DFT results

Q: What does r2SCAN+rVV10 give for one Cl2 molecule on free-standing monolayer h-BN with a triangular nine-atom hole (six B and three N) whose 9 rim atoms each carry one H (in its physisorption well)?
A: The out-of-plane distance of the mass center from the middle plane of the sheet is 2.67 Å, the centre-of-mass distance from the centre of the defect measured parallel to the sheet is 0.70 Å, the acute angle between the molecule's axis and the sheet's normal is 43 degrees, the QTAIM charge of the molecule is -0.13 e, the minimum Cl(molecule)–N(membrane) separation is 2.60 Å and the minimum Cl(molecule)–H(membrane) separation is 2.49 Å.

Task: estimate the r2SCAN+rVV10 result for a single NH3 molecule on a suspended graphene membrane with a nanopore left by one missing six-membered ring and 6 oxygen atoms replacing the rim carbons (at the transition state for passing through).
Answer: out-of-plane distance of the mass center from the middle plane of the sheet 0.08 Å, centre-of-mass distance from the centre of the defect measured parallel to the sheet 0.00 Å, acute angle between the line from the molecule's N to the mean of its H and the sheet's normal 1 degrees, QTAIM charge of the molecule -0.01 e, minimum H(molecule)–O(membrane) separation 1.94 Å and longest N-H bond length in the molecule 1.007 Å